Calculated properties

C10H14MgN4O8 (P-1), -1.5% biaxial strain in the (001) plane | CAM-B3LYP | calculated minimum direct energy gap 8.071 eV
LaSc4Ga5 (P4/mmm) | PBEsol | cell volume per atom 19 Å³ per atom
RhNi6Cu (P4/mmm) | PBEsol | formation enthalpy 0.0 eV atom⁻¹
CoNi3SiGe (P3m1) | WC | mean density of states in a window of roughly ±0.2 eV centred on E_F 0.578 states/eV per atom